Computed values

PBEsol ΔSCF on r2SCAN geometries predicts that As on Ga's site next to C on As's site in zinc-blende GaAs (F-43m) (charge -1, atom: As with 1 C at 2.05 Å and 3 As at 2.64 to 2.72 Å, part of the defect) (remark: such values missed their lab check; one k-point can split like atoms by about 0.3 eV; less sure, as charge may have moved towards the hole) has an As 3d core-level shift relative to the perfect crystal of 0.47 eV.